hexagonal Fe₁₂SnPbBi₂ (P6̄m2) | r²SCAN (remark: doubtful: it includes the strain energy of another functional's geometry) | enthalpy of formation 0.24 eV atom⁻¹
monoclinic TaNbO₅ (P2/m) | LAK (remark: doubtful: it includes the strain energy of another functional's geometry) | enthalpy of formation -2.92 eV atom⁻¹